Computed values

* MgCd2Te3 (Imm2): DFT (r2SCAN) ion-clamped dielectric constant (r²SCAN) 6.45
* tetragonal CaWO₄ (calcium wolframate) (I4₁/a, tetragonal): DFT (r2SCAN) ion-clamped dielectric constant (r²SCAN) 3.66 [experiment: electronic permittivity = 3.5 (single crystal, along c)]
* tetragonal CuGa₃As₂Se₂ (P4̄m2, tetragonal): DFT (r2SCAN) ion-clamped dielectric constant (r²SCAN) 11.16
* orthorhombic BaSrPb₂O₆ (Pmn2₁, orthorhombic): DFT (r2SCAN) ion-clamped dielectric constant (r²SCAN) 6.25
* scheelite-type silver pertechnetate: DFT (r2SCAN) ion-clamped dielectric constant (r²SCAN) 5.12
* tetragonal Sr₂Ca₂Sb₂O (I4/mmm, tetragonal): DFT (r2SCAN) ion-clamped dielectric constant (r²SCAN) 7.37
* TmGaO3 (P63cm): DFT (r2SCAN) ion-clamped dielectric constant (r²SCAN) 3.87
* hexagonal CsZnP (P6₃/mmc, hexagonal): DFT (r2SCAN) ion-clamped dielectric constant (r²SCAN) 7.22
* FeSi-type OsSi (P213): DFT (r2SCAN) ion-clamped dielectric constant (r²SCAN) 20.99
* SbSeS5 (P1): DFT (r2SCAN) ion-clamped dielectric constant (r²SCAN) 5.77
* pyrite-type CdSe₂ (Pa3̄, cubic): DFT (r2SCAN) ion-clamped dielectric constant (r²SCAN) 8.88
* tetragonal Cs₅Te₃ (I4/m, tetragonal): DFT (r2SCAN) ion-clamped dielectric constant (r²SCAN) 4.06
* NbBO4 (I41/amd): DFT (r2SCAN) ion-clamped dielectric constant (r²SCAN) 5.46
* orthorhombic Cs₃SCl (Pnma, orthorhombic): DFT (r2SCAN) ion-clamped dielectric constant (r²SCAN) 2.78
* tetragonal MgHgTe₂ (I4̄2d, tetragonal): DFT (r2SCAN) ion-clamped dielectric constant (r²SCAN) 7.68
* hexagonal Mg₅(AsO₄)₃F (P6₃/m, hexagonal): DFT (r2SCAN) ion-clamped dielectric constant (r²SCAN) 2.87
* monoclinic As₂SeS₂ (P2₁/c, monoclinic): DFT (r2SCAN) ion-clamped dielectric constant (r²SCAN) 8.29
* GaGeBr (Cmcm): DFT (r2SCAN) ion-clamped dielectric constant (r²SCAN) 8.49
* rhombohedral Sc₂S₃ (discandium trisulfide) (R3̄, rhombohedral): DFT (r2SCAN) ion-clamped dielectric constant (r²SCAN) 7.05
* pyrite-type CdS2 (Pa-3): DFT (r2SCAN) ion-clamped dielectric constant (r²SCAN) 6.67
* monoclinic Li₄BiInO₆ (C2, monoclinic): DFT (r2SCAN) ion-clamped dielectric constant (r²SCAN) 3.85
* tetragonal GaAlSb₂ (P4̄m2, tetragonal): DFT (r2SCAN) ion-clamped dielectric constant (r²SCAN) 12.37
* trigonal Mg₂SCl₂ (P3̄m1, trigonal): DFT (r2SCAN) ion-clamped dielectric constant (r²SCAN) 3.27
* orthorhombic Sb₂Te₂S (Pnma, orthorhombic): DFT (r2SCAN) ion-clamped dielectric constant (r²SCAN) 21.18